Simulation summary

| compound | case | theory | remark | orders of magnitude in uptake-rate ratio, TiN(100) over Si$_3$N$_4$, at 150 °C | orders of magnitude in uptake-rate ratio, TiN(100) over Si$_3$N$_4$, at 250 °C | orders of magnitude in uptake-rate ratio, TiN(100) over Si$_3$N$_4$, at 350 °C |
|---|---|---|---|---|---|---|
| bare TiN(100) versus amorphous Si3N4 with 4.3 NH2 and 4.3 NH per nm² | initial uptake of bis(ethylcyclopentadienyl)ruthenium after the inhibitor CF3COOH (100 Pa; a layer with a one-molecule gap in each cell wherever it stays), precursor at 10 Pa | transition-state theory on rev-vdW-DF2//r²SCAN+rVV10 (no better than guessing on published processes) | this method missed its lab check on sticking probabilities; first steps on ideal surfaces, not a film's selectivity; one patch of a glass that a learned potential made; the slab has a lower form; this approach missed its lab check on selectivity; uptake on Si3N4 may be too high; uptake on TiN(100) may be too low | -32.4 | -26.1 | -21.8 |